{"compound": "TiTa", "space_group": "#65", "system": "biaxial ε_∥ = -1%, (010) plane", "method": "PBE", "atomic volume [Å^3/atom]": 18}
{"compound": "InGaAlN3", "space_group": "Cm", "system": "Cm order with 57% unlike pairs", "method": "PBEsol", "density [g cm⁻³]": 5.722, "average distance from each atom to its closest neighbor [angstrom]": 1.946, "lattice parameter a [angstrom]": 5.652, "lattice parameter b [angstrom]": 9.798, "lattice parameter c [angstrom]": 5.652, "lattice angle β of the conventional cell [degrees]": 109.9}